Q: What does r2SCAN ΔSCF on HSE06 geometries give for a Si atom (bonded to 1 P at 2.29 Å and 3 Si at 2.32 to 2.34 Å; bonded to the added P; 2.3 Å into the Si from the interface) at a Si dangling bond (backed by three Si, a model of the Pb1 centre) with P in place of the Si (charge 0; 0.9 Å into the Si from the interface) in a stack of Si4O5N2/Si(001) (remark: atoms' shifts narrowly missed their lab check; one small model of the interface; the frozen core made Si's shifts 12% too large in test molecules)?
A: The ΔBE (Si 2p, same atom, with defect minus without) is 0.42 eV.

Q: What does PBEsol ΔSCF on HSE06 geometries give for a Si atom (bonded to 1 H at 1.49 Å, 2 O at 1.63 Å and 1 Si at 2.44 Å; bonded to the added H; 0.5 Å into the amorphous SiO2 from the Si/SiO2 interface at the channel's upper face) at interstitial H (charge 0; spin moment 1 μB; 1.4 Å into the amorphous SiO2 from the Si/SiO2 interface at the channel's upper face) in a stack of (001) silicon with HfO2 over an interlayer of SiO2 (remark: atoms' shifts narrowly missed their lab check; one small model of the interface; the mean of any spin-split line; the frozen core made Si's shifts 12% too large in test molecules)?
A: The ΔBE (Si 2p, same atom, with defect minus without) is 0.06 eV.

Task: estimate the PBEsol ΔSCF on HSE06 geometries result for a Si atom (bonded to 3 N at 1.76 to 1.87 Å and 1 Si at 2.50 Å; 2.1 Å from the defect's centre; 1.1 Å into the amorphous Si3N4 from the interface) at an N vacancy (charge -1; 1.2 Å into the amorphous Si3N4 from the interface) in a stack of Si3N4/Si(111) (remark: atoms' shifts narrowly missed their lab check; one small model of the interface; the frozen core made Si's shifts 12% too large in test molecules).
Answer: ΔBE (Si 2p, same atom, with defect minus without) -1.77 eV, initial-state component of the Si 2p CLS vs. the same atom in the defect-free cell -1.10 eV and final-state contribution to the Si 2p core-level shift relative to the same atom without the defect -0.67 eV

Task: estimate the PBEsol ΔSCF on HSE06 geometries result for a Si atom (bonded to 3 O at 1.67 to 1.71 Å; 2.2 Å from the defect's centre; 0.9 Å into the amorphous SiO2 from the interface) at an O vacancy with added 2 H (charge -2; 1.1 Å into the amorphous HfO2 from the interface) in a stack of amorphous SiO2 capped with amorphous HfO2 (remark: atoms' shifts narrowly missed their lab check; one small model of the interface; the frozen core made Si's shifts 12% too large in test molecules).
Answer: ΔBE (Si 2p, same atom, with defect minus without) -1.77 eV, initial-state component of the Si 2p CLS vs. the same atom in the defect-free cell -1.21 eV and final-state contribution to the Si 2p core-level shift relative to the same atom without the defect -0.56 eV

Q: What does PBEsol ΔSCF on HSE06 geometries give for a Si atom (bonded to 3 Si at 2.34 to 2.40 Å; 3.5 Å from the defect's centre; 7.6 Å into the Si from the interface) at a Si vacancy (charge -1; spin moment 1 μB; 7.7 Å into the Si from the interface) in a stack of Si(001)–SiO2 interface subjected to a biaxial compression of 1.5% (remark: atoms' shifts narrowly missed their lab check; one small model of the interface; the mean of any spin-split line; the frozen core made Si's shifts 12% too large in test molecules; not converged with the cell's size)?
A: The ΔBE (Si 2p, same atom, with defect minus without) is -0.65 eV.

Task: estimate the PBEsol ΔSCF on HSE06 geometries result for a Si atom (bonded to 2 O at 1.65 to 1.66 Å and 2 N at 1.70 to 1.71 Å; 1.6 Å from the defect's centre; 1.3 Å into the amorphous Si3N4 from the interface) at an O vacancy (charge +2; 0.2 Å into the amorphous SiO2 from the interface) in a stack of SiO2/Si3N4 (remark: atoms' shifts narrowly missed their lab check; one small model of the interface; the defect has rebonded away from its first site; the frozen core made Si's shifts 12% too large in test molecules; not converged with the cell's size).
Answer: Si 2p core-level shift with respect to the mean binding energy in the interior of a-Si3N4 without the defect 2.02 eV and Si 2p binding energy shift due to initial-state effects, relative to the line averaged over the interior of the amorphous Si3N4 before the defect is introduced 1.71 eV

Task: estimate the r2SCAN ΔSCF on HSE06 geometries result for an added Si atom (bonded to 4 Si at 2.15 to 2.16 Å; 6.8 Å into the 4H-SiC from the interface) at Si on C's site (charge 0; 6.8 Å into the 4H-SiC from the interface) in a stack of heterostructure of SiO2 on 4H-SiC with (11-20) substrate orientation (remark: atoms' shifts narrowly missed their lab check; one small model of the interface; the frozen core made Si's shifts 12% too large in test molecules).
Answer: Si 2p core-level shift relative to the mean binding energy inside defect-free 4H-SiC -3.13 eV

Q: What does HSE06 ΔSCF on r2SCAN geometries give for a La–Si defect pair (La(Al)–Si(Al)) in α-Al2O3 (charge -1, atom: Si with 3 O at 1.69 to 1.72 Å, part of the defect) (remark: such values missed their lab check; the frozen core may make Si's shifts 10 to 20% too large)?
A: The Si 2p BE shift referenced to the silicon-on-aluminum defect with charge +1 is -3.55 eV.

Q: What does r2SCAN ΔSCF give for a N–Si defect pair (N(B)–Si(B)) in h-BN (at the measured lattice, charge +1, atom: Si with 4 N at 1.66 to 1.94 Å, part of the defect) (remark: such values missed their lab check; the frozen core may make Si's shifts 10 to 20% too large)?
A: The Si 2p BE shift referenced to the silicon-on-boron defect with charge +1 is 0.09 eV, the initial-state component of the Si 2p XPS chemical shift, referenced to silicon substituting for boron in the +1 charge state is 0.15 eV and the Si 2p XPS shift due to final-state effects (referenced to silicon substituting for boron in the +1 charge state) is -0.06 eV.

Task: estimate the HSE06 ΔSCF result for a Si atom (bonded to 1 P at 2.20 Å and 3 Si at 2.37 to 2.42 Å; bonded to the added P; 1.6 Å into the Si from the interface) at a Si dangling bond (backed by two Si and one O) with P in place of the Si (charge -2; 0.4 Å into the Si from the interface) in a stack of HfO2/Si(001) (remark: atoms' shifts narrowly missed their lab check; one small model of the interface; includes a wider rearrangement of the stack; the frozen core made Si's shifts 12% too large in test molecules).
Answer: Si 2p core-level shift relative to the mean binding energy inside defect-free Si -0.30 eV

Task: estimate the r2SCAN ΔSCF on HSE06 geometries result for a Si atom (bonded to 3 O at 1.57 to 1.67 Å and 1 N at 1.80 Å; 2.1 Å from the defect's centre; 1.1 Å into the amorphous SiO2 from the interface at the N face (000-1) of GaN) at an O vacancy (charge +2; 1.3 Å into the amorphous SiO2 from the interface at the N face (000-1) of GaN) in a stack of SiO2/GaN structure with polar interfaces (remark: atoms' shifts narrowly missed their lab check; one small model of the interface; includes a wider rearrangement of the stack; the frozen core made Si's shifts 12% too large in test molecules).
Answer: ΔBE (Si 2p, same atom, with defect minus without) 1.33 eV

Task: estimate the r2SCAN ΔSCF on HSE06 geometries result for a Si atom (bonded to 1 O at 1.65 Å and 3 Si at 2.38 to 2.49 Å; 1.3 Å from the defect's centre; 0.4 Å into the Si from the Si/SiO2 interface at the channel's upper face) at an O vacancy (charge 0; 0.1 Å into the amorphous SiO2 from the Si/SiO2 interface at the channel's upper face) in a stack of (001) silicon with ZrO2 over an interlayer of SiO2 (remark: atoms' shifts narrowly missed their lab check; one small model of the interface; the frozen core made Si's shifts 12% too large in test molecules).
Answer: Si 2p core-level shift relative to the mean binding energy inside defect-free Si 1.19 eV

Q: What does PBEsol ΔSCF on HSE06 geometries give for a Si atom (bonded to 3 O at 1.53 to 1.55 Å; 2.0 Å from the defect's centre; 3.5 Å into the amorphous SiO2 from the interface) at an O vacancy (charge +2; 3.1 Å into the amorphous SiO2 from the interface) in a stack of amorphous Hf0.5Zr0.5O2 on amorphous SiO2 (remark: atoms' shifts narrowly missed their lab check; one small model of the interface; includes a wider rearrangement of the stack; a final state kept from drawing electrons into an empty level; the frozen core made Si's shifts 12% too large in test molecules)?
A: The ΔBE (Si 2p, same atom, with defect minus without) is 1.82 eV, the initial-state component of the Si 2p CLS vs. the same atom in the defect-free cell is 1.91 eV and the final-state contribution to the Si 2p core-level shift relative to the same atom without the defect is -0.09 eV.

Task: estimate the PBEsol ΔSCF on r2SCAN geometries result for a Si–Zn defect pair (Si(Ga)–Zn(Ga)) in zinc-blende GaAs (F-43m) (charge 0, atom: Si with 4 As at 2.37 to 2.40 Å, part of the defect) (remark: such values missed their lab check; one k-point can split like atoms by about 0.3 eV; the frozen core may make Si's shifts 10 to 20% too large; less sure, as charge may have moved towards the hole).
Answer: Si 2p BE shift referenced to the silicon-on-gallium defect with charge +1 -0.26 eV

Task: estimate the PBEsol ΔSCF on HSE06 geometries result for a Si atom (bonded to 3 O at 1.59 Å and 1 H at 1.64 Å; bonded to the added H; 5.7 Å into the amorphous SiO2 from the interface) at an O vacancy with added H (charge +1; 5.7 Å into the amorphous SiO2 from the interface) in a stack of amorphous InGaZnO4 capped with amorphous SiO2 (model no. 2) (remark: atoms' shifts narrowly missed their lab check; one small model of the interface; a final state kept from drawing electrons into an empty level; the frozen core made Si's shifts 12% too large in test molecules).
Answer: ΔBE (Si 2p, same atom, with defect minus without) 1.42 eV, initial-state component of the Si 2p CLS vs. the same atom in the defect-free cell 1.75 eV and final-state contribution to the Si 2p core-level shift relative to the same atom without the defect -0.33 eV

Q: What does HSE06 ΔSCF give for a Si atom (bonded to 4 Si at 2.36 to 2.37 Å; 2.5 Å from the defect's centre; 0.7 Å into the Si from the interface) at interstitial H (charge -1; 1.9 Å into the Si from the interface) in a stack of pseudomorphic Si on Si0.75Ge0.25(001) (remark: atoms' shifts narrowly missed their lab check; one small model of the interface; the frozen core made Si's shifts 12% too large in test molecules; includes this model's interface dipole)?
A: The ΔBE(Si 2p) vs. the interior average of defect-free Si0.75Ge0.25 is -0.35 eV.

Q: What does r2SCAN ΔSCF on HSE06 geometries give for a Si atom (bonded to 1 O at 1.68 Å and 3 Si at 2.39 to 2.49 Å; 1.3 Å from the defect's centre; 0.3 Å into the Si from the Si/SiO2 interface at the channel's upper face) at an O vacancy (charge 0; 0.1 Å into the amorphous SiO2 from the Si/SiO2 interface at the channel's upper face) in a stack of (001) silicon with Hf0.5Zr0.5O2 over an interlayer of SiO2 (remark: atoms' shifts narrowly missed their lab check; one small model of the interface; the frozen core made Si's shifts 12% too large in test molecules)?
A: The Si 2p core-level shift relative to the mean binding energy inside defect-free Si is 1.36 eV.

Q: What does HSE06 ΔSCF give for a Si atom (bonded to 4 Si at 2.34 to 2.35 Å; 2.6 Å from the defect's centre; 7.5 Å into the Si from the interface) at interstitial H (charge -1; 7.3 Å into the Si from the interface) in a stack of pseudomorphic Si0.5Ge0.5 on Si(001) (remark: atoms' shifts narrowly missed their lab check; one small model of the interface; the frozen core made Si's shifts 12% too large in test molecules; includes this model's interface dipole)?
A: The ΔBE(Si 2p) vs. the interior average of defect-free Si0.5Ge0.5 is -0.51 eV.

Task: estimate the HSE06 ΔSCF result for a Si atom (bonded to 2 H at 1.48 to 1.49 Å, 1 O at 1.64 Å and 1 Ge at 2.38 Å; bonded to the added H; 0.2 Å into the amorphous SiO2 from the Si0.75Ge0.25/SiO2 interface at the channel's lower face) at interstitial H (charge 0; spin moment 1 μB; 1.4 Å into the amorphous SiO2 from the Si0.75Ge0.25/SiO2 interface at the channel's lower face) in a stack of HfO2/SiO2 on strained Si0.75Ge0.25(001) lattice-matched in plane to Si (remark: atoms' shifts narrowly missed their lab check; one small model of the interface; the alloy is an ordered stand-in; the mean of any spin-split line; the frozen core made Si's shifts 12% too large in test molecules; includes this model's interface dipole).
Answer: ΔBE(Si 2p) vs. the interior average of defect-free Si0.75Ge0.25 1.25 eV

Q: What does PBEsol ΔSCF on r2SCAN geometries give for Hf on Al's site next to Si on Al's site in wurtzite AlN (P63mc) (charge 0, atom: Si with 4 N at 1.82 to 2.10 Å, part of the defect) (remark: such values missed their lab check; the frozen core may make Si's shifts 10 to 20% too large)?
A: The Si 2p BE shift referenced to the silicon-on-aluminum defect with charge +1 is -1.70 eV.

Task: estimate the PBEsol ΔSCF on HSE06 geometries result for a Si atom (bonded to 3 O at 1.62 to 1.65 Å and 1 Si at 2.56 Å; 1.3 Å from the defect's centre; 1.7 Å into the amorphous SiO2 from the interface) at an O vacancy (charge 0; 2.2 Å into the amorphous SiO2 from the interface) in a stack of SiO2 on (001)-oriented Si0.5Ge0.5 strained to match the silicon lattice (remark: atoms' shifts narrowly missed their lab check; one small model of the interface; the alloy is an ordered stand-in; the frozen core made Si's shifts 12% too large in test molecules).
Answer: ΔBE (Si 2p, same atom, with defect minus without) -0.52 eV, initial-state component of the Si 2p CLS vs. the same atom in the defect-free cell -0.03 eV and final-state contribution to the Si 2p core-level shift relative to the same atom without the defect -0.49 eV

Task: estimate the PBEsol ΔSCF on r2SCAN geometries result for a Si atom (bonded to 3 O at 1.61 to 1.67 Å and 1 Si at 2.41 Å; 1.5 Å from the defect's centre; 4.2 Å into the amorphous SiO2 from the electrode's outer plane) at an O vacancy (4.1 Å into the amorphous SiO2 from the electrode's outer plane) in a stack of a-HfO2/a-SiO2 capacitor with TiN(001) top and bottom electrodes and an extra 1.7 O atoms per nm² (remark: atoms' shifts narrowly missed their lab check; one small model of the interface; the stack has a lower, rebuilt form; the frozen core made Si's shifts 12% too large in test molecules).
Answer: ΔBE (Si 2p, same atom, with defect minus without) -0.68 eV, initial-state component of the Si 2p CLS vs. the same atom in the defect-free cell -0.17 eV and final-state contribution to the Si 2p core-level shift relative to the same atom without the defect -0.51 eV

Task: estimate the HSE06 ΔSCF result for an added Si atom (bonded to 3 N at 1.89 to 1.95 Å; 0.5 Å into the Al0.25Ga0.75N from the interface at the metal face (0001) of Al0.25Ga0.75N) at a Ga dangling bond (backed by three N) with Si in place of the Ga (charge 0; 0.5 Å into the Al0.25Ga0.75N from the interface at the metal face (0001) of Al0.25Ga0.75N) in a stack of SiO2/Al0.25Ga0.75N structure with polar interfaces (remark: atoms' shifts narrowly missed their lab check; one small model of the interface; the frozen core made Si's shifts 12% too large in test molecules; includes this model's interface dipole).
Answer: Si 2p core-level shift with respect to the mean binding energy in the interior of a-SiO2 without the defect -2.50 eV

Q: What does r2SCAN ΔSCF give for Be on Ga's site next to Si on In's site in CuAu-I ordered InGaAs2 (P-4m2) (In and Ga in alternate (001) planes (the real alloy is mostly random), charge 0, atom: Si with 4 As at 2.40 to 2.42 Å, part of the defect) (remark: such values missed their lab check; one k-point can split like atoms by about 0.3 eV; the frozen core may make Si's shifts 10 to 20% too large)?
A: The Si 2p BE shift referenced to the silicon-on-gallium defect with charge +1 is -0.34 eV, the initial-state component of the Si 2p XPS chemical shift, referenced to silicon substituting for gallium in the +1 charge state is -0.33 eV and the Si 2p XPS shift due to final-state effects (referenced to silicon substituting for gallium in the +1 charge state) is -0.01 eV.

Q: What does HSE06 ΔSCF on r2SCAN geometries give for a Hf–O defect pair (Hf(Si)–O(N)) in beta-Si3N4 (charge -3, on the N site with 3 Si at 1.73 to 1.74 Å, atom: Si with 1 O at 1.65 Å and 3 N at 1.75 Å, 1.6 Å from the defect) (remark: such values missed their lab check; the frozen core may make Si's shifts 10 to 20% too large)?
A: The Si 2p core-level shift relative to the perfect crystal is -1.72 eV.

Q: What does HSE06 ΔSCF on r2SCAN geometries give for a Hf–Si defect pair (Hf(Al)–Si(Al)) in rhombohedral AlLaO3 (R-3c) (charge +2, atom: Si with 6 O at 1.78 to 1.82 Å, part of the defect) (remark: such values missed their lab check; the frozen core may make Si's shifts 10 to 20% too large)?
A: The Si 2p BE shift referenced to the silicon-on-aluminum defect with charge +1 is 0.08 eV.